Calculated properties

gaseous TaCl4(OSiH3), name: tetrachloro(siloxo)tantalum
functional: r2SCAN-D4//ωB97X-D3(BJ)
remark: not checked against measurements
IP_vert: 10.20 eV
adiabatic ionisation potential (AIP): 9.65 eV
vertical first electron affinity: 1.75 eV
EA_adiab: 2.07 eV
VDE (anion): 2.42 eV

gaseous BCl2(OMe), name: dichloro(methoxy)borane
functional: ωB97M-V//ωB97X-D3(BJ)
remark: not checked against measurements
IP_vert: 11.47 eV
adiabatic ionisation potential (AIP): 10.96 eV

gaseous AsI2, name: arsenic diiodide
functional: ωB97M-V//ωB97X-D3(BJ)
remark: not checked against measurements
IP_vert: 8.16 eV
adiabatic ionisation potential (AIP): 8.12 eV

gaseous Sn(OEt), name: ethoxotin
functional: r2SCAN-D4//ωB97X-D3(BJ)
remark: not checked against measurements
IP_vert: 6.74 eV
adiabatic ionisation potential (AIP): 6.40 eV
vertical first electron affinity: 0.92 eV
EA_adiab: 1.08 eV
VDE (anion): 1.16 eV

gaseous Si(CH2tBu)F3, name: trifluoro(neopentyl)silane
functional: ωB97M-V//ωB97X-D3(BJ)
remark: not checked against measurements
IP_vert: 11.23 eV
adiabatic ionization potential (cation consists of loosely bound fragments): 9.78 eV

gaseous HfCp2Me2, name: bis(cyclopentadienyl)dimethylhafnium
functional: ωB97M-V//ωB97X-D3(BJ)
remark: not checked against measurements; an electronic state is unsure
IP_vert: 8.58 eV

gaseous MgI(NH2), name: amidoiodomagnesium
functional: PBE0-D3(BJ)//ωB97X-D3(BJ)
remark: not checked against measurements
IP_vert: 8.74 eV
adiabatic ionisation potential (AIP): 8.68 eV
vertical first electron affinity: 0.29 eV
EA_adiab: 0.87 eV
VDE (anion): 1.56 eV

gaseous RuF2(CO)4, name: tetracarbonyldifluororuthenium
functional: PBE0-D3(BJ)//ωB97X-D3(BJ)
remark: not checked against measurements
IP_vert: 9.79 eV
adiabatic ionisation potential (AIP): 9.32 eV
vertical first electron affinity: 0.91 eV
adiabatic electron affinity (anion is a weakly bound complex of fragments): 1.65 eV
vertical detachment energy (VDE) of the anion as a loosely bound fragment complex: 3.20 eV

gaseous BCl3(PH3), name: trichloro(phosphine)boron
functional: r2SCAN-D4//ωB97X-D3(BJ)
remark: not checked against measurements
IP_vert: 9.95 eV
EA_adiab: 0.78 eV
VDE (anion): 2.00 eV

gaseous Te(tBu)F, name: (tert-butyl)fluorotellurium
functional: PBE0-D3(BJ)//ωB97X-D3(BJ)
remark: not checked against measurements
IP_vert: 8.07 eV
adiabatic ionisation potential (AIP): 7.98 eV
vertical first electron affinity: 0.30 eV
EA_adiab: 1.04 eV
VDE (anion): 1.96 eV

gaseous InBr2I, name: dibromoiodoindium
functional: PBE0-D3(BJ)//ωB97X-D3(BJ)
remark: not checked against measurements
IP_vert: 9.85 eV
adiabatic ionisation potential (AIP): 9.56 eV
EA_adiab: 2.45 eV

gaseous MoCl(NCMe), name: (acetonitrile)chloromolybdenum
functional: B2GP-PLYP-D3(BJ)//ωB97X-D3(BJ)
remark: not checked against measurements; a ground state's spin is unsure
IP_vert: 7.06 eV
adiabatic ionisation potential (AIP): 6.74 eV
EA_adiab: 0.64 eV

gaseous FeF(CO)4, name: tetracarbonylfluoroiron
functional: ωB97M-V//ωB97X-D3(BJ)
remark: not checked against measurements; far from the other functionals
IP_vert: 8.14 eV

gaseous IrF3(NH2), name: amidotrifluoroiridium
functional: r2SCAN-D4//ωB97X-D3(BJ)
remark: not checked against measurements
IP_vert: 10.07 eV
vertical first electron affinity: 2.60 eV
EA_adiab: 2.92 eV
VDE (anion): 3.16 eV

gaseous Ti(NCO)(OMe)3, name: (isocyanato)trimethoxotitanium
functional: PBE0-D3(BJ)//ωB97X-D3(BJ)
remark: not checked against measurements
IP_vert: 9.60 eV
adiabatic ionisation potential (AIP): 9.18 eV
vertical first electron affinity: 0.01 eV
EA_adiab: 0.97 eV
VDE (anion): 1.81 eV

gaseous TeO2Cl2, name: dichlorodioxotellurium
functional: r2SCAN-D4//ωB97X-D3(BJ)
remark: not checked against measurements
IP_vert: 11.36 eV
adiabatic ionisation potential (AIP): 10.96 eV
vertical first electron affinity: 2.28 eV
VDE (anion): 4.99 eV